Compound  Space group  Case  Functional  Result  lab value
Pb2MgTeO6  Fm-3m, no. 225  -  PET-OMAD-S (machine-learned potential)  minimum optical phonon frequency ω_min at the Γ point (imaginary modes negative) -142.0 1/cm  -
VCoHfSi2  I-4m2, no. 119  -  SevenNet-0 (machine-learned potential)  minimum optical phonon frequency ω_min at the Γ point (imaginary modes negative) 101.8 1/cm  -
t-hafnia  -  +2% equibiaxial strain in (001), other strain components zero  PBE  minimum optical phonon frequency ω_min at the Γ point (imaginary modes negative) -64.34 1/cm  -
tetragonal barium peroxide  I4/mmm, no. 139  +3.6% [001]/[100] shear strain  PBE  minimum optical phonon frequency ω_min at the Γ point (imaginary modes negative) 132.3 1/cm; average ε_∞ 3.535; direction-averaged n(0) 1.880  unstrained BaO2 (I4/mmm): refractive index = 1.85 (at 589 nm, greatest principal value)
AlBAs2  R3m, no. 160  constrained to the GaBAs2 lattice  PBEsol  minimum optical phonon frequency ω_min at the Γ point (imaginary modes negative) 83.12 1/cm  -
ordered Cs0.5Na0.5HO  Pm, no. 6  -  PBE+D3  minimum optical phonon frequency ω_min at the Γ point (imaginary modes negative) -166.1 1/cm  -
InAgSb2  C2/m, no. 12  -  PET-OMAD-S (machine-learned potential)  minimum optical phonon frequency ω_min at the Γ point (imaginary modes negative) -44.30 1/cm  -
AlGaInSb3  Imm2, no. 44  under biaxial strain of -1% in the (100) plane  PBEsol  minimum optical phonon frequency ω_min at the Γ point (imaginary modes negative) 40.34 1/cm  -
cinnabar-type mercuric selenide  P3_221, no. 154  -  PET-MAD-S 1.6+D3(BJ) (machine-learned potential)  minimum optical phonon frequency ω_min at the Γ point (imaginary modes negative) 31.65 1/cm  -
TiPt3Al8  C222  -  PET-OMat-S (machine-learned potential)  minimum optical phonon frequency ω_min at the Γ point (imaginary modes negative) -47.04 1/cm  -
CdIn2Se4 (cadmium indium selenide)  P-42m, no. 111  ε = -3.6% along [100], all other strain components zero  PBEsol  minimum optical phonon frequency ω_min at the Γ point (imaginary modes negative) 47.82 1/cm  -
GaIn2Sb3  Imm2, no. 44  -  r²SCAN  minimum optical phonon frequency ω_min at the Γ point (imaginary modes negative) 43.13 1/cm  -
GaBAsSb  R3m  -  PBE  minimum optical phonon frequency ω_min at the Γ point (imaginary modes negative) 31.34 1/cm  -
wurtzite indium(III) arsenide  P6_3mc, no. 186  -  GFN1-xTB (tight binding)  minimum optical phonon frequency ω_min at the Γ point (imaginary modes negative) 15.00 1/cm  -
GaAl2P3  P3m1  -  r²SCAN  minimum optical phonon frequency ω_min at the Γ point (imaginary modes negative) 87.64 1/cm; average ε_∞ 7.976  -
perovskite-type rubidium niobate  Amm2, no. 38  -  PBEsol  minimum optical phonon frequency ω_min at the Γ point (imaginary modes negative) 31.07 1/cm; average ε_∞ 5.381; direction-averaged n(0) 2.320  -
ZrNbSi2  P21/m  -  PET-OMat-S (machine-learned potential)  minimum optical phonon frequency ω_min at the Γ point (imaginary modes negative) 147.1 1/cm  -
BiSbSe3  -  atomically thin sheet, biaxial strain ε_∥ = -2%  LDA  minimum optical phonon frequency ω_min at the Γ point (imaginary modes negative) 50.04 1/cm  -
InBiSe3  -  atomically thin sheet, biaxial strain ε_∥ = +1.6%  PBE  minimum optical phonon frequency ω_min at the Γ point (imaginary modes negative) 24.02 1/cm  -
Sb2STe2  -  atomically thin sheet, biaxial strain ε_∥ = +1.5%  SevenNet-l3i5 (machine-learned potential)  minimum optical phonon frequency ω_min at the Γ point (imaginary modes negative) 24.13 1/cm  -
GaTe  -  sheet, +1.5% biaxial strain in its plane  PBEsol  minimum optical phonon frequency ω_min at the Γ point (imaginary modes negative) 40.19 1/cm  -
ordered Sn0.25Si0.25Ge0.5  P3m1, no. 156  -2.4% [11-20] uniaxial strain  GFN1-xTB (tight binding)  minimum optical phonon frequency ω_min at the Γ point (imaginary modes negative) 26.69 1/cm  -
AuNaAs  P6_3/mmc, no. 194  -  WC  minimum optical phonon frequency ω_min at the Γ point (imaginary modes negative) 33.66 1/cm  -
AlB2N2P  Cm, no. 8  -  PET-MAD-S 1.6+D3(BJ) (machine-learned potential)  minimum optical phonon frequency ω_min at the Γ point (imaginary modes negative) 183.6 1/cm  -
InZr2N2  I4/mmm, no. 139  P = 2 GPa  PET-OMat-S (machine-learned potential)  minimum optical phonon frequency ω_min at the Γ point (imaginary modes negative) 87.01 1/cm  -
cubic MoBaO3  -  P = 15 GPa  PBE  minimum optical phonon frequency ω_min at the Γ point (imaginary modes negative) 155.1 1/cm  -
ordered In0.2Ga0.4Al0.4N  R3m, no. 160  -  PET-OMat-S (machine-learned potential)  minimum optical phonon frequency ω_min at the Γ point (imaginary modes negative) 71.64 1/cm  -
GaB3P4  Cm  -  GFN1-xTB (tight binding)  minimum optical phonon frequency ω_min at the Γ point (imaginary modes negative) 65.54 1/cm  -
ordered Sn0.5Si0.5O2  Cmmm, no. 65  -  PBEsol  minimum optical phonon frequency ω_min at the Γ point (imaginary modes negative) 135.0 1/cm; average ε_∞ 4.080  -
ZrPtS2Se2  -  sheet, -0.75% biaxial strain in its plane  r²SCAN  minimum optical phonon frequency ω_min at the Γ point (imaginary modes negative) 72.63 1/cm  -
ScGaAl2N4  Pm  +2.25% uniaxial strain along [010]  PBEsol  minimum optical phonon frequency ω_min at the Γ point (imaginary modes negative) 153.0 1/cm; average ε_∞ 5.584; direction-averaged n(0) 2.363  -
NbTiNO3  P2_1, no. 4  -  MACE-MPA-0 (machine-learned potential)  minimum optical phonon frequency ω_min at the Γ point (imaginary modes negative) 107.4 1/cm  -